When Na2HfF6 (P-1) is calculated with DFT-r2SCAN, the density is 4.72 g/cm³ and the cohesive energy is 5.19 eV/atom.